DFT results

Q: What does DFT (LDA) give for B1-phase GaN with Li occupying 12.5% and Nb occupying 12.5% of cation sites (zero stress, one Ga36Li6Nb6N48 special quasirandom structure (SQS)) (remark: not checked against measurements)?
A: The lattice parameter a is 4.223 Å.

Task: estimate the r2SCAN+rVV10//rev-vdW-DF2 result for the reaction Ir(MeCp)(chd)(g) + 63/4 O2(g) → Ir(s) + 12 CO2(g) + 15/2 H2O(g) (chd: 1,3-cyclohexadiene) (remark: this method missed its lab check, putting depositions too far uphill).
Answer: ΔE_elec of reaction -65.55 eV, Gibbs free energy change at 200 °C for gaseous reactants and products each at 1 bar -66.78 eV, Gibbs free energy change at 300 °C for gaseous reactants and products each at 1 bar -67.12 eV and Gibbs free energy change at 400 °C for gaseous reactants and products each at 1 bar -67.47 eV

Task: estimate the ωB97M-V//ωB97X-D3(BJ) result for the gas-phase dissociation GeHEt2⁻ → GeHEt + C2H5⁻ (remark: not checked against measurements).
Answer: dissociation energy (T = 0 K) 3.49 eV

Task: estimate the r2SCAN + transition-state theory with r2SCAN vibrations result for Re2Al [I4/mmm, tetragonal] (0.2 at.% Al-rich) (remark: this method missed its lab check on diffusion in compounds; the path's top is no true saddle, so the barrier is a little low; a lower path may exist).
Answer: activation energy for net-transport (non-tracer) diffusion of whole formula units along the c axis at 300 °C 6.02 eV, base-10 logarithm of the formula-unit diffusion coefficient for net, non-tracer transport parallel to c, in cm²/s, at 100 °C -81.7, base-10 logarithm of the formula-unit diffusion coefficient for net, non-tracer transport parallel to c, in cm²/s, at 300 °C -53.4, base-10 logarithm of the formula-unit diffusion coefficient for net, non-tracer transport parallel to c, in cm²/s, at 400 °C -45.5, D0 for net transport of whole formula units (not tracer), ∥ c 0.4 cm²/s and ΔV* of the net-transport diffusivity of whole formula units (not tracer), along c 0.86 atomic volumes

Q: What does one-shot HSE06 on r2SCAN+rVV10 orbitals and geometries give for a t-Hf0.5Zr0.5O2 (101) slab in vacuum (P42/nmc, 2 cation layers) (indexed using lattice parameters 3.6, 3.6 and 5.2 Å, alternating planes of hafnium and zirconium, uptake of 4 H2O per 45 Å² cell on each face) (remark: not checked against measurements)?
A: The energy measured from the monoclinic (P21/c) bulk and a reservoir of free H2O at 0 K is -23.9 meV per cation and the bulk energy of the parent phase with respect to monoclinic P21/c bulk is 125.9 meV per cation.

Task: estimate the r2SCAN on HSE06 geometries result for a substitutional chromium impurity at the zinc site in B4 ZnO (charge +2, spin 1, about C3v symmetry, nucleus: O with 4 Zn at 1.94 to 1.99 Å, 3.79 Å from the atom with the most spin, mean of 6 alike) (remark: in a test radical the isotropic part was over 25% off the all-electron value).
Answer: isotropic part of the ¹⁷O hyperfine tensor -0.72 MHz and ¹⁷O axial hyperfine parameter b with A∥ = a + 2b -0.20 MHz

Task: estimate the PBEsol (partly with r2SCAN force constants) + T-matrix and Boltzmann transport result for Fe on B's site in BN [F-43m] (neutral, 5 unpaired electrons, 1e20 defects/cm³) (remark: the same calculation in r2SCAN missed its lab check; leaves out scattering by the defect's spin or reorientation).
Answer: mean rate of pure mass-difference scattering of phonons by defects at 3 THz 0.36 ns⁻¹, mean rate of pure mass-difference scattering of phonons by defects at 4 THz 1.4 ns⁻¹, mean rate of pure mass-difference scattering of phonons by defects at 6 THz 13 ns⁻¹, mean rate of pure mass-difference scattering of phonons by defects at 8 THz 130 ns⁻¹, mean rate of pure mass-difference scattering of phonons by defects at 12 THz 140 ns⁻¹ and mean rate of pure mass-difference scattering of phonons by defects at 16 THz 71 ns⁻¹

Q: What does transition-state theory on HSE06-D3(BJ)//r2SCAN+rVV10 give for the reaction O-MoCl4* + H2 → O-MoHCl3* + HCl (co-reactant's ligand exchange; following O-H* + MoCl5 → O-MoCl4* + HCl; the grafted Mo is bonded to one O of the surface) on α-cristobalite SiO2(101) terminated by 4.9 non-geminal single silanol groups per nm² (surface cell area 1.63 nm²) (remark: r2SCAN+rVV10 missed its lab check on barriers)?
A: The log10 of the rate in s⁻¹ per unoccupied site for gas-phase reactant at 1 Torr crossing the barrier at 100 °C is -9.5, the log10 of the rate in s⁻¹ per unoccupied site for gas-phase reactant at 1 Torr crossing the barrier at 200 °C is -6.8, the log10 of the rate in s⁻¹ per unoccupied site for gas-phase reactant at 1 Torr crossing the barrier at 300 °C is -5.0 and the log10 of the rate in s⁻¹ per unoccupied site for gas-phase reactant at 1 Torr crossing the barrier at 400 °C is -3.8.

Task: estimate the HSE06 on r2SCAN geometries result for the perfect 1/3⟨11-20⟩ basal screw dislocation in GaN [P63mc, hexagonal] (Burgers vector 1/3⟨11-20⟩, line along ⟨11-20⟩, core structure: glide set, reconstructed with a double period, dipole array with cores 16 Å apart) (remark: not checked against measurements).
Answer: E/L (core + elastic) 1.599 eV/Å

Q: What does rev-vdW-DF2 give for an interstitial C atom beneath the Pd(100) surface (energetically most favourable site 2.15–4.3 Å into the slab, at 1.6 C atoms per square nanometre) (remark: this method missed its lab check on pure metals)?
A: The absorption energy (C referenced to gas-phase CH4 − 2 H2, negative = exothermic) is 1.48 eV and the energy relative to adsorbed C is 0.72 eV.

Task: estimate the HSE06 on r2SCAN geometries result for an O atom (bonded to 3 In and 1 Ga; 3.26 Å from the defect) at interstitial H (charge -1; as a hydroxyl; nearest metals Zn at 2.3 Å, In at 2.6 Å, In at 2.7 Å, In at 3.0 Å and In at 3.0 Å) in non-crystalline In–Ga–Zn oxide with [In]:[Ga]:[Zn] = 2:1:1 (remark: such values missed their lab check; a learned potential made the glass; it may ionize in a larger cell; metals trap two of the electrons, and in HSE06 such forms are almost never as stable as charge +1).
Answer: ¹⁷O C_Q -3.40 MHz

Q: What does DFT (PBEsol) give for the band of the rock of NH2 bonded to Si (4 modes per cell) at the reacting site before the step N-H* + MoO2Cl2 → N-MoO2Cl* + HCl on NH2/H-terminated Si(100)-(2×1) (one of each per dimer, all NH2 on the same side of the dimer row) (1.2 nm² supercell) (remark: not checked against measurements)?
A: The infrared band strength per cell for out-of-plane polarisation is 0.4 km/mol.

Task: estimate the B3LYP-D4/C-PCM result for the second transition state in the aqueous cleavage of the Si-O bond of Si(OSiH3)2(CH3)-OSiH3 (a cluster model of a low-k organosilicate) by HF2⁻ (3 further explicit waters, etchant at 1 mol/L, associative path; at this point: Si-O breaks and H transfer).
Answer: r(Si–O_leaving) 2.114 Å and abs(ν_imag) 59 cm⁻¹

Q: What does B3LYP-D4/C-PCM give for the first transition structure for hydrolytic Si–O bond scission aided by H3PO4 in Si(OH)F2-OSiH3 (a molecular model of SiO2) in aqueous medium (3 further explicit waters, etchant at 1 mol/L, associative path; at this point: Si-O forms)?
A: The r(Si–O_leaving) is 1.641 Å, the abs(ν_imag) is 138 cm⁻¹, the interatomic distance r(Si-O) for the developing bond is 2.229 Å and the angle between the incoming and leaving groups at the reaction center is 81 °.

Q: What does DD-r2SCAN give for a substitutional phosphorus impurity at the silicon site in zircon-type ZrSiO4 (most favourable atomic arrangement for each defect charge) (remark: not checked against measurements)?
A: The lowest diagonal component of the elastic dipole tensor in its principal axes, for charge state -1 and a Fermi level at the valence band edge (positive if it swells the crystal) is 4.9 eV, the elastic dipole tensor, middle principal component, q = -1, EF at VBM, positive if the defect expands the lattice is 5.9 eV and the maximum eigenvalue of the elastic dipole tensor Pij for q = -1 and EF = E_VBM (positive = expansive) is 14.5 eV.

Q: What does binary-encounter-Bethe (BEB) theory on Hartree-Fock orbitals with an ωB97M-V threshold give for gaseous InH(OH)2 (name: hydridodihydroxoindium) (remark: not checked against measurements)?
A: The Maxwellian electron-impact ionization rate coefficient at Te = 2 eV is 1e-16 m³/s, the Maxwellian electron-impact ionization rate coefficient at Te = 3 eV is 1e-15 m³/s, the Maxwellian electron-impact ionization rate coefficient at Te = 5 eV is 7.7e-15 m³/s and the Maxwellian electron-impact ionization rate coefficient at Te = 10 eV is 4.5e-14 m³/s.